{"formula": "amorphous InGaZnO4 (cooled at 270 K/ps)", "case": "In atom (with a share of the trapped electrons; neighbours O at 2.07, 2.07 and 2.14 Å; nearest metal In at 2.66 Å; 2.84 Å from the defect) at an O vacancy holding one H (charge -1; as H on metal; the missing O was bonded to 1 In, 1 Ga and 1 Zn; nearest metals Zn at 1.5 Å, Ga at 2.0 Å, In at 2.8 Å, In at 3.2 Å and Ga at 3.3 Å)", "xc": "HSE06 ΔSCF on r²SCAN geometries", "remark": "not checked against measurements; a learned potential made the glass; it may ionize in a larger cell; metals trap two of the electrons, and in HSE06 such forms are almost never as stable as charge +1; without the cell's charged background, about 0.2 eV higher per unit of positive charge", "In 3d core-level shift (CLS) from the mean In binding energy in the pristine film [eV]": -0.50}
{"formula": "bixbyite In2O3", "case": "indium-site vanadium, charge +2, on the In site with 6 O at 2.13 to 2.23 Å, atom: In with 6 O at 2.10 to 2.33 Å, 3.8 Å from the defect", "xc": "PBEsol ΔSCF on r²SCAN geometries", "remark": "such values missed their lab check, which had only other elements", "In 3d core-level shift relative to the same site in the perfect crystal [eV]": 0.73, "In 3d BE shift referenced to the mean over In sites in the pristine host [eV]": 0.75}
{"formula": "amorphous In-Ga-O with In:Ga = 3:1", "case": "In atom (with a share of the trapped electrons; neighbours O at 2.19, 2.20, 2.25, 2.27 and 2.29 Å; nearest metal In at 3.04 Å; 1.97 Å from the defect) at an O vacancy (charge 0; the missing O was bonded to 3 In; nearest metals In at 1.7 Å, In at 2.0 Å, In at 2.1 Å, In at 3.7 Å and In at 3.7 Å)", "xc": "r²SCAN ΔSCF", "remark": "not checked against measurements; a learned potential made the glass; the structure isn't a minimum in HSE06; it may ionize in a larger cell", "In 3d core-level shift (CLS) from the mean In binding energy in the pristine film [eV]": -0.33}
{"formula": "amorphous In-Ga-Zn oxide (In:Ga:Zn = 4:1:1)", "case": "In atom (neighbours O at 2.15, 2.15, 2.16, 2.18, 2.20 and 2.25 Å; nearest metal Ga at 3.14 Å; 2.71 Å from the defect) at interstitial H (charge +1; as a hydroxyl; nearest metals Zn at 2.2 Å, Zn at 2.3 Å, In at 2.7 Å, In at 2.7 Å and In at 2.8 Å)", "xc": "LAK ΔSCF on r²SCAN geometries", "remark": "not checked against measurements; a learned potential made the glass; includes a lasting rearrangement of the glass; without the cell's charged background, about 0.2 eV higher per unit of positive charge", "In 3d core-level shift (CLS) from the mean In binding energy in the pristine film [eV]": 0.18}
{"formula": "amorphous Al2O3 on amorphous InGaZnO4", "case": "In atom (bonded to 5 O at 2.00 to 2.43 Å; 2.1 Å from the defect's centre; 1.1 Å into the amorphous InGaZnO4 from the interface) at an O vacancy (charge +2; 0.4 Å into the amorphous Al2O3 from the interface) in a stack", "xc": "r²SCAN ΔSCF on HSE06 geometries", "remark": "atoms' shifts narrowly missed their lab check; one small model of the interface; includes a wider rearrangement of the stack; atoms move off their sites", "In 3d chemical shift relative to the same atom in the absence of the defect [eV]": -0.02}
{"formula": "amorphous In-Ga-O with In:Ga = 1:2", "case": "In atom (with a share of the trapped electrons; neighbours O at 2.14, 2.24, 2.37, 2.41 and 2.47 Å; nearest metal In at 2.72 Å; 2.52 Å from the defect) at an O vacancy holding one H (charge -1; as H on metal; the missing O was bonded to 2 In and 2 Ga; nearest metals Ga at 1.9 Å, Ga at 2.4 Å, In at 2.5 Å, In at 2.6 Å and In at 2.7 Å)", "xc": "r²SCAN ΔSCF", "remark": "not checked against measurements; a learned potential made the glass; metals trap two of the electrons, and in HSE06 such forms are almost never as stable as charge +1; without the cell's charged background, about 0.2 eV higher per unit of positive charge", "In 3d core-level shift (CLS) from the mean In binding energy in the pristine film [eV]": 0.08}
{"formula": "amorphous In-Ga-Zn oxide (In:Ga:Zn = 1:1:2)", "case": "In atom (with a share of the trapped electrons; neighbours O at 2.19, 2.22, 2.23 and 2.42 Å; nearest metal Zn at 2.85 Å; 3.47 Å from the defect) at an O vacancy holding one H (charge -1; as H on metal; the missing O was bonded to 1 In, 1 Ga and 2 Zn; nearest metals Zn at 2.0 Å, Ga at 2.0 Å, In at 2.1 Å, Zn at 2.3 Å and Zn at 3.4 Å)", "xc": "r²SCAN ΔSCF", "remark": "not checked against measurements; a learned potential made the glass; it may ionize in a larger cell; metals trap two of the electrons, and in HSE06 such forms are almost never as stable as charge +1; without the cell's charged background, about 0.2 eV higher per unit of positive charge", "In 3d core-level shift (CLS) from the mean In binding energy in the pristine film [eV]": -0.55}
{"formula": "amorphous multicomponent oxide with In, Ga and Zn cations in a mole ratio of 3:1:1", "case": "In atom (with a share of the trapped electrons; neighbours O at 2.13, 2.13 and 2.49 Å; nearest metal In at 2.95 Å; 2.92 Å from the defect) at interstitial H (charge -1; as a hydroxyl; nearest metals In at 2.7 Å, In at 2.7 Å, In at 2.9 Å, In at 3.0 Å and Ga at 3.0 Å)", "xc": "LAK ΔSCF on r²SCAN geometries", "remark": "not checked against measurements; a learned potential made the glass; metals trap two of the electrons, and in HSE06 such forms are almost never as stable as charge +1; without the cell's charged background, about 0.2 eV higher per unit of positive charge", "In 3d core-level shift (CLS) from the mean In binding energy in the pristine film [eV]": -0.01}
{"formula": "amorphous multicomponent oxide with In, Ga and Zn cations in a mole ratio of 5:1:3", "case": "In atom (with a share of the trapped electrons; neighbours O at 2.09, 2.11 and 2.19 Å; nearest metal In at 2.81 Å; 3.85 Å from the defect) at interstitial H (charge -1; as a hydroxyl; nearest metals Zn at 2.4 Å, Ga at 2.5 Å, In at 2.6 Å, In at 2.7 Å and In at 2.8 Å)", "xc": "HSE06 ΔSCF on r²SCAN geometries", "remark": "not checked against measurements; a learned potential made the glass; metals trap two of the electrons, and in HSE06 such forms are almost never as stable as charge +1; without the cell's charged background, about 0.2 eV higher per unit of positive charge", "In 3d core-level shift (CLS) from the mean In binding energy in the pristine film [eV]": -0.42}
{"formula": "amorphous In-Ga-Zn oxide (In:Ga:Zn = 3:1:2)", "case": "In atom (neighbours O at 2.08, 2.10, 2.20, 2.21, 2.26 and 2.38 Å; nearest metal Zn at 3.11 Å; 2.81 Å from the defect) at interstitial H (charge +1; as a hydroxyl; nearest metals Ga at 2.4 Å, In at 2.6 Å, In at 2.6 Å, Zn at 2.7 Å and In at 2.8 Å)", "xc": "HSE06 ΔSCF on r²SCAN geometries", "remark": "not checked against measurements; a learned potential made the glass; without the cell's charged background, about 0.2 eV higher per unit of positive charge", "In 3d core-level shift (CLS) from the mean In binding energy in the pristine film [eV]": 0.13}
{"formula": "amorphous In-Ga-Zn oxide (In:Ga:Zn = 2:1:1)", "case": "In atom (neighbours O at 2.05, 2.07, 2.19, 2.19 and 2.35 Å; nearest metal In at 3.21 Å; 2.08 Å from the defect) at an O vacancy (charge +2; the missing O was bonded to 1 In and 2 Ga; nearest metals In at 2.1 Å, Ga at 2.6 Å, Ga at 2.7 Å, Zn at 3.2 Å and In at 3.3 Å)", "xc": "r²SCAN ΔSCF", "remark": "not checked against measurements; a learned potential made the glass; without the cell's charged background, about 0.2 eV higher per unit of positive charge", "In 3d core-level shift (CLS) from the mean In binding energy in the pristine film [eV]": 0.71}
{"formula": "amorphous In-Zn-O with In:Zn = 5:1", "case": "In atom (neighbours O at 2.07, 2.10, 2.11, 2.23 and 2.36 Å; nearest metal In at 3.10 Å; 1.95 Å from the defect) at an O vacancy (charge +2; the missing O was bonded to 2 In and 1 Zn; nearest metals In at 1.9 Å, Zn at 2.0 Å, In at 2.2 Å, In at 3.0 Å and In at 3.2 Å)", "xc": "HSE06 ΔSCF on r²SCAN geometries", "remark": "not checked against measurements; a learned potential made the glass; the structure isn't a minimum in HSE06; without the cell's charged background, about 0.2 eV higher per unit of positive charge", "In 3d core-level shift (CLS) from the mean In binding energy in the pristine film [eV]": 0.25}
{"formula": "amorphous multicomponent oxide with In, Ga and Zn cations in a mole ratio of 1:1:4", "case": "In atom (with a share of the trapped electrons; neighbours O at 2.08, 2.11 and 2.12 Å; nearest metal In at 2.76 Å; 3.77 Å from the defect) at interstitial H (charge -1; as a hydroxyl; nearest metals Zn at 2.4 Å, Zn at 2.4 Å, Ga at 3.1 Å, In at 3.4 Å and Ga at 3.4 Å)", "xc": "LAK ΔSCF on r²SCAN geometries", "remark": "not checked against measurements; a learned potential made the glass; metals trap two of the electrons, and in HSE06 such forms are almost never as stable as charge +1; without the cell's charged background, about 0.2 eV higher per unit of positive charge", "In 3d core-level shift (CLS) from the mean In binding energy in the pristine film [eV]": -0.41}
{"formula": "amorphous multicomponent oxide with In, Ga and Zn cations in a mole ratio of 2:2:1", "case": "In atom (neighbours O at 2.09, 2.12, 2.13, 2.15, 2.24 and 2.32 Å; nearest metal Ga at 2.96 Å), undefected host, quenched structure no. 5", "xc": "LAK ΔSCF on r²SCAN geometries", "remark": "not checked against measurements; a learned potential made the glass", "In 3d core-level shift (CLS) from the mean In binding energy in the pristine film [eV]": -0.46}
{"formula": "a-HfO2/a-InGa3Zn2O8 stack", "case": "In atom (bonded to 4 O at 2.06 to 2.49 Å and 1 N at 2.17 Å; bonded to the added N; 6.0 Å into the amorphous InGa3Zn2O8 from the interface) at an O vacancy with added N (charge 0; spin moment 1 μB; 6.4 Å into the amorphous InGa3Zn2O8 from the interface) in a stack", "xc": "r²SCAN ΔSCF on HSE06 geometries", "remark": "atoms' shifts narrowly missed their lab check; one small model of the interface; the mean of any spin-split line", "In 3d XPS peak shift toward higher binding energy from the average position inside the amorphous InGa3Zn2O8 before the defect is introduced [eV]": 0.00}
{"formula": "a-HfO2/a-InGaZnO4 stack", "case": "In atom (bonded to 5 O at 2.19 to 2.35 Å and 1 Ga at 2.96 Å; 1.9 Å from the defect's centre; 4.7 Å into the amorphous InGaZnO4 from the interface) at an O vacancy (charge 0; 6.5 Å into the amorphous InGaZnO4 from the interface) in a stack", "xc": "r²SCAN ΔSCF on HSE06 geometries", "remark": "atoms' shifts narrowly missed their lab check; one small model of the interface", "In 3d XPS peak shift toward higher binding energy from the average position inside the amorphous InGaZnO4 before the defect is introduced [eV]": -0.05}
{"formula": "amorphous In-Ga-O with In:Ga = 2:1", "case": "In atom (with a share of the trapped electrons; neighbours O at 2.10, 2.14, 2.16 and 2.32 Å; nearest metal In at 2.79 Å; 2.38 Å from the defect) at interstitial H (charge -1; as a hydroxyl; nearest metals Ga at 2.4 Å, In at 2.4 Å, Ga at 2.4 Å, In at 2.7 Å and Ga at 2.7 Å)", "xc": "LAK ΔSCF on r²SCAN geometries", "remark": "not checked against measurements; a learned potential made the glass; the structure isn't a minimum in HSE06; metals trap two of the electrons, and in HSE06 such forms are almost never as stable as charge +1; without the cell's charged background, about 0.2 eV higher per unit of positive charge", "In 3d core-level shift (CLS) from the mean In binding energy in the pristine film [eV]": -0.15}
{"formula": "amorphous multicomponent oxide with In, Ga and Zn cations in a mole ratio of 1:4:1", "case": "In atom (with a share of the trapped electrons; neighbours O at 2.10, 2.12, 2.16 and 2.35 Å; nearest metal Ga at 2.74 Å; 1.77 Å from the defect) at an O vacancy holding one H (charge -1; as H on metal; the missing O was bonded to 1 In and 2 Ga; nearest metals Ga at 1.7 Å, In at 1.8 Å, Ga at 2.3 Å, Ga at 3.2 Å and Ga at 3.3 Å)", "xc": "LAK ΔSCF on r²SCAN geometries", "remark": "not checked against measurements; a learned potential made the glass; metals trap two of the electrons, and in HSE06 such forms are almost never as stable as charge +1; without the cell's charged background, about 0.2 eV higher per unit of positive charge", "In 3d core-level shift (CLS) from the mean In binding energy in the pristine film [eV]": -0.49}
{"formula": "amorphous In-Zn-O with In:Zn = 1:1", "case": "In atom (with a share of the trapped electrons; neighbours O at 2.12, 2.13, 2.17, 2.23 and 2.28 Å; nearest metal Zn at 2.82 Å; 2.1 Å from the defect) at an O vacancy (charge 0; the missing O was bonded to 3 In and 1 Zn; nearest metals Zn at 1.9 Å, In at 2.1 Å, In at 2.2 Å, In at 2.7 Å and Zn at 3.3 Å)", "xc": "LAK ΔSCF on r²SCAN geometries", "remark": "not checked against measurements; a learned potential made the glass; the structure isn't a minimum in HSE06; it may ionize in a larger cell", "In 3d core-level shift (CLS) from the mean In binding energy in the pristine film [eV]": -0.37}
{"formula": "amorphous In-Ga-O with In:Ga = 1:1", "case": "In atom (neighbours O at 2.10, 2.21, 2.22 and 2.28 Å; H at 1.77 Å; nearest metal Ga at 3.29 Å; 1.77 Å from the defect) at interstitial H (charge -1; as H on metal; nearest metals In at 1.8 Å, Ga at 2.7 Å, In at 2.8 Å, Ga at 2.9 Å and Ga at 3.1 Å)", "xc": "LAK ΔSCF on r²SCAN geometries", "remark": "not checked against measurements; a learned potential made the glass; usually not the lowest form at this charge; without the cell's charged background, about 0.2 eV higher per unit of positive charge", "In 3d core-level shift (CLS) from the mean In binding energy in the pristine film [eV]": -0.30}
{"formula": "amorphous multicomponent oxide with In, Ga and Zn cations in a mole ratio of 4:2:3", "case": "In atom (neighbours O at 2.07, 2.09, 2.16 and 2.39 Å; H at 1.82 Å; nearest metal Zn at 3.03 Å; 1.82 Å from the defect) at interstitial H (charge -1; as H on metal; nearest metals In at 1.8 Å, Ga at 2.3 Å, Ga at 2.7 Å, Zn at 2.8 Å and Zn at 3.0 Å)", "xc": "LAK ΔSCF on r²SCAN geometries", "remark": "not checked against measurements; a learned potential made the glass; usually not the lowest form at this charge; without the cell's charged background, about 0.2 eV higher per unit of positive charge", "In 3d core-level shift (CLS) from the mean In binding energy in the pristine film [eV]": -0.22}
{"formula": "amorphous In-Ga-Zn oxide (In:Ga:Zn = 10:1:1)", "case": "In atom (with a share of the trapped electrons; neighbours O at 2.08, 2.13, 2.20 and 2.24 Å; nearest metal Zn at 2.85 Å; 2.09 Å from the defect) at an O vacancy (charge 0; the missing O was bonded to 3 In; nearest metals In at 2.0 Å, In at 2.1 Å, In at 2.3 Å, In at 2.9 Å and Zn at 3.2 Å)", "xc": "r²SCAN ΔSCF", "remark": "not checked against measurements; a learned potential made the glass; it may ionize in a larger cell", "In 3d core-level shift (CLS) from the mean In binding energy in the pristine film [eV]": -0.16}
{"formula": "amorphous multicomponent oxide with In, Ga and Zn cations in a mole ratio of 5:1:6", "case": "In atom (with a share of the trapped electrons; neighbours O at 2.07, 2.11 and 2.14 Å; H at 2.40 Å; nearest metal In at 2.79 Å; 2.09 Å from the defect) at an O vacancy holding one H (charge -1; as H on metal; the missing O was bonded to 2 In and 2 Zn; nearest metals Zn at 2.0 Å, Zn at 2.1 Å, In at 2.1 Å, In at 2.3 Å and In at 3.7 Å)", "xc": "r²SCAN ΔSCF", "remark": "not checked against measurements; a learned potential made the glass; metals trap two of the electrons, and in HSE06 such forms are almost never as stable as charge +1; includes a lasting rearrangement of the glass; without the cell's charged background, about 0.2 eV higher per unit of positive charge", "In 3d core-level shift (CLS) from the mean In binding energy in the pristine film [eV]": -0.16}
{"formula": "amorphous In-Zn-O with In:Zn = 1:3", "case": "In atom (with a share of the trapped electrons; neighbours O at 2.08, 2.12, 2.22 and 2.33 Å; nearest metal In at 2.79 Å; 2.96 Å from the defect) at interstitial H (charge -1; as a hydroxyl; nearest metals Zn at 2.4 Å, Zn at 2.5 Å, Zn at 2.6 Å, Zn at 2.6 Å and Zn at 2.7 Å)", "xc": "r²SCAN ΔSCF", "remark": "not checked against measurements; a learned potential made the glass; it may ionize in a larger cell; metals trap two of the electrons, and in HSE06 such forms are almost never as stable as charge +1; without the cell's charged background, about 0.2 eV higher per unit of positive charge", "In 3d core-level shift (CLS) from the mean In binding energy in the pristine film [eV]": -0.24}
{"formula": "a-SiO2/a-InGaZnO4 stack", "case": "In atom (bonded to 5 O at 2.00 to 2.34 Å; 3.4 Å from the defect's centre; 0.6 Å into the amorphous SiO2 from the interface) at an O vacancy (charge +2; 1.3 Å into the amorphous InGaZnO4 from the interface) in a stack", "xc": "HSE06 ΔSCF", "remark": "atoms' shifts narrowly missed their lab check; one small model of the interface; includes a wider rearrangement of the stack; atoms move off their sites; includes this model's interface dipole; not converged with the cell's size", "In 3d XPS peak shift toward higher binding energy from the average position inside the amorphous InGaZnO4 before the defect is introduced [eV]": 1.48}
{"formula": "amorphous In-Ga-Zn oxide (In:Ga:Zn = 3:2:1)", "case": "In atom (with a share of the trapped electrons; neighbours O at 2.13, 2.16, 2.16, 2.29 and 2.30 Å; nearest metal Zn at 2.89 Å; 2.92 Å from the defect) at an O vacancy holding one H (charge -1; as H on metal; the missing O was bonded to 2 In and 2 Ga; nearest metals In at 2.0 Å, In at 2.3 Å, Ga at 2.3 Å, Ga at 2.3 Å and In at 2.9 Å)", "xc": "r²SCAN ΔSCF", "remark": "not checked against measurements; a learned potential made the glass; it may ionize in a larger cell; metals trap two of the electrons, and in HSE06 such forms are almost never as stable as charge +1; without the cell's charged background, about 0.2 eV higher per unit of positive charge", "In 3d core-level shift (CLS) from the mean In binding energy in the pristine film [eV]": -0.73}